Computed values

[bond-order (force field)] zincblende gallium(III) arsenide (F-43m), +1.5% uniaxial deformation along [110]: energy relative to the unstrained cell = 1.694 meV/atom, uniaxial stress, positive in tension = 1.596 GPa
[optB88-vdW] monoclinic Li5O5Ta (C2/m), +0.8% uniaxial deformation along [100]: energy relative to the unstrained cell = 0.287 meV/atom, uniaxial stress, positive in tension = 1.139 GPa
[PET-OMat-S (machine-learned potential)] cubic Ba2O6PbTi (Fm-3m), under biaxial strain of -2.4% in the (001) plane: energy relative to the unstrained cell = 14.34 meV/atom, mean in-plane stress, positive in tension = -6.862 GPa
[PET-OMAD-S (machine-learned potential)] tetragonal Cd4MgSe2Te3 (I-4m2), +1.5% [110] uniaxial strain, lateral dimensions fixed: energy relative to the unstrained cell = 1.241 meV/atom, uniaxial stress, positive in tension = 0.834 GPa
[PET-OMat-S (machine-learned potential)] Ga4Al3P7 (R3m), +2% biaxial strain in the (0001) plane, other dimensions held: energy relative to the unstrained cell = 9.862 meV/atom, mean in-plane stress, positive in tension = 3.620 GPa
[PET-MAD-S 1.6 (machine-learned potential)] Ga3Al2InN3P3 (P31m), -1.5% biaxial strain in the (11-20) plane: energy relative to the unstrained cell = 5.472 meV/atom, mean in-plane stress, positive in tension = -3.777 GPa
[MACE-MPA-0 (machine-learned potential)] beta-Si3N4 (P63/m), +1.2% biaxial strain in the (0001) plane: energy relative to the unstrained cell = 4.966 meV/atom, mean in-plane stress, positive in tension = 6.162 GPa
[r²SCAN+rVV10] InGaSeTe (P-3m1), +2% biaxial strain in the (0001) plane: energy relative to the unstrained cell = 5.787 meV/atom, mean in-plane stress, positive in tension = 1.542 GPa
[DFT-LDA] tetragonal MgO2Zn (P-4m2), ε_biax = +2% in the (001) plane, all other strains zero: energy relative to the unstrained cell = 8.114 meV/atom, mean in-plane stress, positive in tension = 5.743 GPa
[PET-MAD-S 1.6 (machine-learned potential)] orthorhombic GeO8Si3 (Cmmm), under biaxial strain of +1.5% in the (001) plane: energy relative to the unstrained cell = 5.084 meV/atom, mean in-plane stress, positive in tension = 6.423 GPa
[MACE-MPA-0 (machine-learned potential)] Sn4SSeTe2 (Pm), +1.6% biaxial strain in the (001) plane, other dimensions held (remark: doubtful: it relaxed to a cell whose proportions differ from the given one's by over 8%): energy relative to the unstrained cell = 2.104 meV/atom, mean in-plane stress, positive in tension = 0.654 GPa
[PET-OMAD-S (machine-learned potential)] orthorhombic CuLuS3Sr (Cmcm), under biaxial strain of -1.5% in the (001) plane: energy relative to the unstrained cell = 4.107 meV/atom, mean in-plane stress, positive in tension = -2.175 GPa
[PET-OMat-S (machine-learned potential)] tetragonal CdMg2O4Zn (P-4m2), +2% uniaxial deformation along [110]: energy relative to the unstrained cell = 1.069 meV/atom, uniaxial stress, positive in tension = 1.283 GPa
[DFT (PBEsol)] Ge5C3 (Cm), +1.5% biaxial strain in the (001) plane (remark: doubtful): energy relative to the unstrained cell = 3.553 meV/atom
[Stillinger-Weber (force field)] trigonal Cd3S2Se (P3m1), under biaxial strain of +1.5% in the (0001) plane: energy relative to the unstrained cell = 4.589 meV/atom, mean in-plane stress, positive in tension = 1.860 GPa
[DFT (PBEsol)] orthorhombic NbO8Ti3 (Immm), ε_biax = -1.5% in the (001) plane, all other strains zero: energy relative to the unstrained cell = 10.24 meV/atom, mean in-plane stress, positive in tension = -10.20 GPa